First-principles data

Within r2SCAN+rVV10, the reaction O-H* + HfCl4 → O-HfCl3* + HCl at a full inhibitor layer of CF3COOH (bound by CF3COOH + OH* → C2O2F3* + H2O; 3.4 per nm²) on amorphous SiO2 with 4.1 OH per nm² (1.45 nm² cell) (remark: one patch of a glass that a learned potential made; the slab has a lower form) is found to have a reacting H-Cl distance at the transition state of 1.33 Å, a reacting Hf-O distance at the transition state of 2.16 Å, a reacting O-H distance at the transition state of 1.72 Å and a reacting Hf-Cl distance at the transition state of 2.76 Å.

Within r2SCAN+rVV10, the reaction O-H* + HfCl4 → O-HfCl3* + HCl at a full inhibitor layer of ethanol (bound by EtOH + OH* → C2H5O* + H2O; 5.4 per nm²) on amorphous Al2O3 surface bearing 7.2 OH groups per nm² (simulation cell cross-section 1.11 nm²) (remark: one patch of a glass that a learned potential made; the slab has a lower form) is found to have a reacting H-Cl distance at the transition state of 1.31 Å, a reacting Hf-O distance at the transition state of 2.27 Å, a reacting O-H distance at the transition state of 1.87 Å and a reacting Hf-Cl distance at the transition state of 2.80 Å.